Formula & Space group & Case & Method & Calculated band gap [eV] \\
\hline
L10 PtV & - & - & AM05 & 0.00 \\
wurtzite GeC & P63mc & - & HSE06 hybrid DFT & 3.27 \\
C6HBr2N3O6 & C2 & at a pressure of 4.5 GPa & DD-RSH-CAM & 4.14 \\
Li2MoTe4 & I-42m & - & r2SCAN+rVV10 & 0.29 \\